Calculated properties

hexagonal NbWSe2S2 in #187 (2 + 2 superlattice) was studied in DFT (PBE) (remark: doubtful), where its density of electronic states g(E) within roughly 0.4 eV on either side of the Fermi level equals 0.416 states/eV per atom.
orthorhombic PdFePtNi in #47 was studied in DFT (PBEsol) (remark: doubtful: it includes the strain energy of another functional's geometry), where its formation energy equals -0.12 eV/atom.
Within rev-vdW-DF2, a 2D sheet of GeBiSbSe4 (two layers, parallel, Se over a deeper Se) is found to have an a-axis lattice constant of 4.045 angstrom, a mean nearest-neighbour (NN) spacing of 2.808 angstrom, an out-of-plane distance between the outermost atoms of 23.74 angstrom and a spacing d between monolayer centers in the bilayer of 13.19 angstrom.
Within LDA+U, a sheet of CoO2 is found to have an ionization potential of 8.62 eV.